Calculated properties

We ran scalar-relativistic r2SCAN on an isolated pair of neutral Ni and Sn atoms (lowest electronic state found) and found that its E(HOMO) at a distance of 0.7 Å is -5.84 eV, its E(HOMO) at a distance of 0.8 Å is -5.31 eV, its E(HOMO) at a distance of 0.9 Å is -5.60 eV, its E(HOMO) at a distance of 1 Å is -5.31 eV, its E(HOMO) at a distance of 1.1 Å is -5.36 eV and its E(HOMO) at a distance of 1.2 Å is -4.79 eV.